Calculated properties

PBEsol predicts that elpasolite NiNaRb2F6 has a magnetic moment per atom of 0.1 μB/atom.

r2SCAN gives CsScMnCl6 [P312] (on the lattice of CsScMnBr6) a magnetic moment per atom of 0.6 μB/atom.

vdW-DF predicts that FeV2TeS5 [Cm] has a magnetic moment per atom of 0.2 μB/atom.

r2SCAN gives ReTiV2S8 [Pmm2] (Pmm2 configuration, 57% heteroatomic pairs) a magnetic moment per atom of 0.1 μB/atom.